Computed values

Compound  System  Functional  Remark  Result
amorphous HfO2 with 6.7 OH per nm²  reaction C2H5S2* + H* → ethanedithiol at a full inhibitor layer of 1,2-ethanedithiol (bound by ethanedithiol + OH* → C2H5S2* + H2O; 3.3 per nm²), 1.19 nm² cell  transition-state theory on r2SCAN+rVV10  this method missed its lab check on layers' densities and losses; one patch of a glass that a learned potential made  forward Arrhenius activation energy at 250 °C 0.72 eV; forward log10 A (A in s⁻¹, 250 °C) 13.7; log10[k₊ (s⁻¹)] for the forward reaction at 250 °C 6.7; log10 of the backward rate constant (s⁻¹) at 250 °C 11.6; E$_a$,des of the gaseous product at 250 °C (Arrhenius) 1.08 eV; log10 of the attempt frequency for desorption of the volatile product in s⁻¹ at 250 °C 17.1
bare TiN(100) slab  reaction MoO2Cl2 → MoO2Cl* + Cl* at a full inhibitor layer of benzaldehyde (bound by benzaldehyde → benzaldehyde*; 2.2 per nm²), simulation cell cross-section 1.78 nm²  rev-vdW-DF2//r2SCAN+rVV10  not checked against measurements; from a constrained structure, not a true saddle; the inhibitors move aside, over an unknown barrier  transition-state energy relative to the separated reactants -2.48 eV; ΔE‡ shift of the TS level by the inhibitor (inhibited − uninhibited, best site on each) 0.77 eV
amorphous SiO$_2$ film surface with an areal OH density of 4.1/nm²  bis(ethylcyclopentadienyl)ruthenium adsorbed on a full inhibitor layer of octylphosphonic acid (bound by OctPO3H2 + OH* → PC8H18O3* + H2O; 4.1 per nm²), simulation cell cross-section 1.45 nm²  HSE06-D3(BJ)//r2SCAN+rVV10  not checked against measurements; one patch of a glass that a learned potential made; the slab has a lower form  molecular adsorption energy (negative if bound) -0.65 eV
bare W(110) slab  reaction AlCl3 → AlCl2* + Cl* at a full inhibitor layer of aniline (bound by aniline → C6H6N* + ½ H2; 2.7 per nm²), 1.48 nm² periodic slab, gas held at 10 Pa  transition-state theory on optB88-vdW//r2SCAN+rVV10  not checked against measurements; the inhibitors move aside, over an unknown barrier; the product can fall back, so it assumes a further step that takes 1 s; with estimated vibrations  log10 of the net rate per site in s⁻¹ at 150 °C, ignoring competing reactions -9.8; log10 of the net rate per site in s⁻¹ at 250 °C, ignoring competing reactions -8.0; log10 of the net rate per site in s⁻¹ at 350 °C, ignoring competing reactions -6.8
bare Ru(0001) slab  reaction [C6H5O]* + Hf(NMe2)4 → NMe2* + [C6H5O]Hf(NMe2)3* (Hf(NMe2)4 = tetrakis(dimethylamido)hafnium) at a full inhibitor layer of phenol (bound by phenol → C6H5O* + ½ H2; 2.5 per nm²), less one molecule per cell,, 1.57 nm² periodic slab, gas held at 10 Pa  transition-state theory on r2SCAN+rVV10  not checked against measurements; an unconfirmed saddle; with estimated vibrations  log10 of the net rate per site in s⁻¹ at 150 °C, ignoring competing reactions -1.9; log10 of the net rate per site in s⁻¹ at 250 °C, ignoring competing reactions -2.8; log10 of the net rate per site in s⁻¹ at 350 °C, ignoring competing reactions -3.4
bare Cu(111) slab  dimethylbis(methylcyclopentadienyl)hafnium adsorbed on a full inhibitor layer of aniline (bound by aniline → C6H6N* + ½ H2; 5.4 per nm²), less one molecule per cell,, simulation cell cross-section 1.48 nm²  r2SCAN+rVV10  -  shortest hafnium–hydrogen distance, from the molecule to an inhibitor 3.33 Å; Δz of the precursor's Hf from the undisturbed layer's top heavy atom, positive above it 3.7 Å; Q$_{Bader}$(adsorbate) 0.00 e